First-principles data

compound & theory & remark & Allen-Feldman thermal conductivity at 600 K [W/(m K)] \\
\hline
amorphous BC:H (40 at.% B, 55 at.% C and 5 at.% H, 2.944 g/cc) & r2SCAN+rVV10 & a learned potential made the glass; the glass is under strong stress; this method failed its lab check; its conductivities tend to be low & 2.96 \\
amorphous Nb$_{20.9}$Ti$_{6.2}$Pb$_{4.1}$O$_{68.8}$ & r2SCAN+rVV10 & a learned potential made the glass; this method failed its lab check; its conductivities tend to be low & 0.852 \\